We ran hybrid DFT (HSE06) on interstitial H (Hᵢ) in Ag₂AlBS₄ in I4̄, tetragonal and found that its (+1/-1) defect level above the top of the valence band is 1.50 eV and its (+1/-1) defect level below the bottom of the conduction band is 1.73 eV.
We ran r2SCAN with HSE06 band edges on a Sb interstitial (Sbᵢ) in Y₃Au₃Sb₄ in I4̄3d, cubic (remark: further charges may be stable) and found that its (+1/0) defect level above the top of the valence band is 0.96 eV and its (+1/0) defect level below the bottom of the conduction band is 0.01 eV.